Simulation summary

compound; case; functional; remark; core-level O 1s binding-energy shift (relative to its element's mean in the defect-free film) [eV]
melt-quenched amorphous InGaZnO4 (quench rate 270 K/ps); "O atom (neighbours In at 2.09 Å (which has 3 O), In at 2.20 Å (5 O), In at 2.30 Å (6 O); 3.23 Å from the defect) at an O vacancy (charge 0; the missing O was bonded to 3 In and 1 Ga; nearest metals In at 1.5 Å, In at 2.1 Å, In at 2.4 Å, Ga at 2.8 Å and In at 3.7 Å)"; r2SCAN ΔSCF; "not checked against measurements; a learned potential made the glass"; -0.85